Simulation summary

* CoBeAl$_{3}$ (Cmcm), spin-orbit: if heavy: phonons alone in r2SCAN, at 300 K resistivity due to phonon scattering at 300 K, calculated with the r2SCAN functional and any correction for spin-orbit interaction 14.52 μΩ-cm, r2SCAN electron mean free path at 300 K, including any spin-orbit correction 13.1 nm
* ScTi$_{2}$B$_{2}$N$_{2}$ (P6$_{3}$/mmc), spin-orbit: if heavy: phonons alone in r2SCAN, at 300 K resistivity due to phonon scattering at 300 K, calculated with the r2SCAN functional and any correction for spin-orbit interaction 33.73 μΩ-cm, r2SCAN electron mean free path at 300 K, including any spin-orbit correction 5.1 nm
* Ca$_{2}$Lu$_{3}$N$_{4}$ (R$\bar{3}$m), spin-orbit: if heavy: the Boltzmann equation for a metal (on r2SCAN's electron-phonon coupling, with PBEsol's spin-orbit correction) resistivity due to phonon scattering at 300 K, calculated with the r2SCAN functional and any correction for spin-orbit interaction 9.76 μΩ-cm, minimum over directions of the phonon-limited resistivity ρ at 300 K (r2SCAN, with SOC correction if any) 6.52 μΩ-cm, r2SCAN electrical resistivity anisotropy ratio (max/min, including any SOC correction) 194.95, r2SCAN electron mean free path at 300 K, including any spin-orbit correction 73.5 nm, electron transport relaxation time τ$_{tr}$ at 300 K (Drude model, r2SCAN, incl. any SOC correction) 130.6 fs, ρ(300 K) for 8 nm × 8 nm wire (r2SCAN, SOC-corrected where applicable) 36.4 μΩ-cm
* CsHf$_{3}$Bi$_{4}$As (P6/mmm), spin-orbit: if heavy: the Boltzmann equation for a metal (on r2SCAN's electron-phonon coupling, with PBEsol's spin-orbit correction) resistivity due to phonon scattering at 300 K, calculated with the r2SCAN functional and any correction for spin-orbit interaction 58.02 μΩ-cm, e-ph-limited resistivity at 300 K, minimised over current direction 38.90 μΩ-cm, ρ$_{max}$/ρ$_{min}$ over crystal directions 87.33, r2SCAN electron mean free path at 300 K, including any spin-orbit correction 4.5 nm, electron transport relaxation time τ$_{tr}$ at 300 K (Drude model, r2SCAN, incl. any SOC correction) 7.5 fs, ρ(300 K) for 8 nm × 8 nm wire (r2SCAN, SOC-corrected where applicable) 51.3 μΩ-cm